Computed values

Within HISS, a neutral antimony vacancy (site 2 of 4) in In4GaAsSb4 in R3m, #160 (30 atoms per supercell) is found to have a density of states N(E) averaged over approximately E_F ± 0.4 eV of 0.092 states/eV per atom.

Within vdW-DF-C09, a copper atom occupying a nickel lattice site (next to 12 Al) in Ni3Al8 in C2/m, #12 (1 out of 9) is found to have a density of states N(E) averaged over approximately E_F ± 0.4 eV of 0.462 states/eV per atom.

Ag10Cu3Au in Pm, #6 was studied in PET-OMat-S (machine-learned potential), where its polycrystalline transverse sound velocity equals 1.521 km/s and its elastic Debye temperature θ_D equals 200.4 K.

Within r²SCAN, a phosphorus atom occupying a sulfur lattice site (next to 3 Cd and 1 Zn) in Cd2HgZnS4 in Pm, #6 (6.25% P doping) is found to have a unit-cell edge length a of 6.710 Å, a cell parameter along the b axis of 4.022 Å, a lattice constant c of 7.097 Å, an average distance from the dopant site to its 4 nearest neighbors of 2.455 Å and a change in average atomic volume of -0.066 %.

AgIn12Bi6 in R-3 was studied in SevenNet-0 (machine-learned potential) (remark: doubtful: it relaxed to a cell whose proportions differ from the given one's by over 8%), where its cell volume per atom equals 29.7 Å³ per atom.

Within r²SCAN, the BaAuIn2Si(100) surface in I4mm, #107 (6.9 Å slab) is found to have a γ_surf of 0.67 J/m^2.

Within r²SCAN, an iron atom occupying a manganese lattice site in WMn4Al in F-43m, #216 (1 out of 16) (remark: doubtful) is found to have a total magnetization of the cell of 19.92 μ_B.

the Th2N2S(11-20) surface in P-3m1, #164 (8.0 Å slab) was studied in HSE, where its E_vac − E_VBM equals 4.27 eV.

A 2D sheet of SnHgSe2 in R3m, #160 (number of layers: 1) was studied in HISS, where its calculated direct band gap equals 0.983 eV.

the Sr2ZnNAs(010) surface in P21/m, #11 (4.0 Å slab) was studied in r²SCAN, where its conduction band minimum below the vacuum level equals 1.94 eV.

Within LDA, Hg substituting for Li in LiLuC2O6 in R-3 (1 in 4) is found to have a total magnetization of the cell of 0.999 μ_B and a maximum atom-resolved spin moment of 0.414 μ_B.

Mg2Zn3S3Te2 in R3m was studied in HSEsol, where its calculated electronic band gap equals 1.45 eV.

the BaIr2B2(101) surface in I4/mmm, #139 (7.4 Å slab) was studied in r²SCAN, where its nearest-neighbor distance averaged over all atoms equals 2.228 Å, its extent of the slab's atomic coordinates along the surface normal equals 5.954 Å and its separation of the closest pair of atoms equals 2.018 Å.

Neutral selenium on the sulfur site (next to 3 Ta) in Hf2TaS2Se4 in P3m1, #156 (36 atoms per supercell) was studied in rVV10, where its density of states N(E) averaged over approximately E_F ± 0.4 eV equals 0.303 states/eV per atom.

Within HSE, a neutral Ga vacancy in Ga2AlBN4 in P-42m (32-atom cell) is found to have a calculated maximum gap around the Fermi energy of 1.950 eV, a total magnetization of the cell of 3 μ_B and a maximum atom-resolved spin moment of 0.465 μ_B.

the YPtAl(010) surface in Pnma, #62 (4.4 Å slab) was studied in r²SCAN, where its nearest-neighbor distance averaged over all atoms equals 2.601 Å, its extent of the slab's atomic coordinates along the surface normal equals 2.415 Å and its separation of the closest pair of atoms equals 2.489 Å.

the silver orthosilicate(001) surface in P42/n, #86 (4.6 Å slab) was studied in GGA-PBEsol, where its γ_surf equals 0.60 J/m^2.

Within HSE, YMoO4 in I41/amd is found to have a net magnetic moment μ of 0.17 μ_B/atom.

Neutral copper on the silver site (next to 6 Ag and 6 Cu) in Ag5Cu4 in P31m, #157 (27 atoms per supercell) was studied in GGA-PBEsol (remark: doubtful), where its density of states N(E) averaged over approximately E_F ± 0.4 eV equals 0.297 states/eV per atom.

the silver aluminum telluride(110) surface in Pmn21, #31 (7.9 Å slab) was studied in r2SCAN+SOC, where its E_vac − E_VBM equals 5.66 eV.

W3Ir in Pm-3n, #223 was studied in optB88-vdW, where its cell volume per atom equals 15.9 Å³ per atom.

A neutral O vacancy (next to 3 Mg and 1 Ti) in inverse spinel Mg2TiO4 in Imma (28-atom cell) was studied in r2SCANh (remark: doubtful: the moment doesn't fit the electron count, so bands are partly filled on this k-mesh), where its calculated maximum gap around the Fermi energy equals 2.319 eV, its calculated HOMO-LUMO energy gap ΔE_HL equals 0.000 eV, its total magnetization of the cell equals 1.499 μ_B and its maximum atom-resolved spin moment equals 0.244 μ_B.

Within vdW-DF-C09, the (100) surface of HfNb2Ga2 in P4/mbm (17.5 Å film) is found to have a density of states N(E) averaged over approximately E_F ± 0.2 eV of 0.868 states/eV per atom.

Within MACE-MPA-0 (machine-learned potential), the Au4Ag3Sn2(001) surface in C2/m, #12 (17.1 Å slab) is found to have a γ_surf of 0.68 J/m^2.